bare wurtzite ZnO(10-10), reaction ZnCl2(PEt3)2* + 2 H* (on O) → Zn vacancy holding 2 H + ZnCl2(PEt3)2(g) at a top Zn atom (originally bonded to 3 O), 1.34 nm² cell by RPBE//r²SCAN+rVV10 (remark: not checked against measurements) => ΔE_des of the etch product 0.50 eV
clean (100) surface of MgO, reaction MgCl2(NH3)2* + 2 H* (on O) → Mg vacancy holding 2 H + MgCl2(NH3)2(g) at a top Mg atom (originally bonded to 5 O), 1.41 nm² cell by r²SCAN+rVV10 (remark: not checked against measurements; a state may be metastable) => ΔE_des of the etch product 2.48 eV